{"compound": "O₅Sc₂Sr₂", "space_group": "P4/mmm", "method": "rigid-ion Morse (force field)", "shear modulus (Hill average) [GPa]": 48.79, "Young's modulus (Hill average) [GPa]": 128.8, "elastic constant C11 [GPa]": 219.9, "elastic constant C12 [GPa]": 159.4, "elastic constant C13 [GPa]": 50.74, "elastic constant C33 [GPa]": 164.8}
{"compound": "PtAu", "space_group": "P63/mmc", "method": "EAM (force field)", "volume [Å³/atom]": 17.1}
{"compound": "CsK2LiCl4", "space_group": "Cmmm", "method": "DFT-PBEsol", "theoretical band gap [eV]": 4.78}
{"compound": "calcium chloride", "space_group": "P-3m1", "method": "rev-vdW-DF2", "remark": "doubtful: two programs disagree under rev-vdW-DF2", "lattice thermal conductivity along the c axis at 300 K [W/(m K)]": 1.019, "observed": "CaCl2 (Pnnm): thermal conductivity 0.04 W/(cm K)"}